First-principles data

| crystal | space group | system | theory | result |
|---|---|---|---|---|
| Al1 C2 Ge13 | P1, #1 | distant dopant pair | PBEsol | density of states within about 0.4 eV of the Fermi energy 0.167 states/eV per atom; pair association energy (negative favors association) -0.004 eV |
| Zn2In3 | - | (100) film, about 11 Å thick, with Mg for the outermost In | PBEsol | mean NN distance 2.712 Å; out-of-plane distance between the outermost atoms 8.882 Å; nearest-neighbour separation between a substitutional atom and the host film 2.800 Å |
| MoRuGe | - | (11-20) film, about 8 Å thick (on the ordered crystal's own axes), with W for the outermost Ru | LDA | calculated electronic band gap 0.00 eV |
| Bi2 O9 Si3 | P63/m, #176 | - | PBEsol | formation energy per atom -2.35 eV/atom |